First-principles data

Y$_{3}$Pd$_{2}$Ga (space group P4/mmm), point defect La$_{\mathrm{Y}}$ (8-fold site), 1-in-12 replacement by WC → density of states within about 0.4 eV of the Fermi energy 0.647 states/eV per atom
Au$_{3}$Cu$_{7}$ (space group C2/m) by r²SCAN → cell volume per atom 13 Å^3/atom
ScAgTe$_{2}$ (space group R3m), (11-20) slab, 8.4 Å thick layer by HISS+SOC → ionization energy 6.0 eV
Al$_{2}$SbP (space group I-42d) by SevenNet-0 (machine-learned potential) → formation energy from the elements -0.3 eV atom⁻¹
Co$_{3}$Ni$_{5}$Cu$_{2}$ (space group P3m1), point defect Fe$_{\mathrm{Co}}$ (site 3 of 3), 16.7% Fe-doped by OFR2 → density of states within about 0.4 eV of the Fermi energy 1.025 states/eV per atom, spin polarization P close to the Fermi level -66.84 %, net spin magnetic moment per cell 18.08 μB, maximum spin magnetic moment on a single atom 2.543 μB
Nb3Au2 (space group I4/mmm), Si substituting for Nb (next to 5 Au and 9 Nb), 3.7% Si by BEEF-vdW → density of states within about 0.4 eV of the Fermi energy 0.663 states/eV per atom
CaPdAs$_{2}$ (space group Cmcm) by HSE06 → density of states within about 0.2 eV of the Fermi energy 0.285 states/eV per atom
Zn5CdS5Se (space group P2) by Stillinger-Weber (force field) → G$_{VRH}$ 33.80 GPa, Young's modulus (Voigt–Reuss–Hill average) 88.96 GPa, frequency of the highest optical mode at Γ in the computed cell 458.9 cm-1, ΔE$_{mix}$ vs. C222 Zn$_{6}$S$_{5}$Se and C222 Cd$_{6}$S$_{5}$Se 9.668 meV per atom, Poisson's ratio from the Hill-averaged bulk and shear moduli 0.316, v$_{L}$ (polycrystal) 5.335 km/s
BaAgBiTe$_{3}$ (space group P2$_{1}$/m), (010) slab, 9.0 Å thick layer by HSE06 → calculated band gap 1.7 eV
Ag9Zn2Al (space group P4/mmm), neutral Ag vacancy (site 3 of 4), 24-atom cell, from the pure elements by MACE-MPA-0 (machine-learned potential) → formation enthalpy 0.7 eV
Sc$_{2}$Ni$_{2}$In (space group P4/mbm), (100) slab, 10.6 Å thick layer by PBEsol → work function Φ 3.3 eV
MnFe$_{2}$C (space group P2$_{1}$/c) by MACE-MPA-0 (machine-learned potential) → cell volume per atom 9 Å^3/atom